{"formula": "ZnTaVO6", "sg": "Cm", "xc": "DFT (r2SCAN)", "remark": "doubtful: the cell and its end members may not have kept one structure", "E_mix (ref. ZnV2O6 and ZnTa2O6, both C2/m) [meV/atom]": 11.41}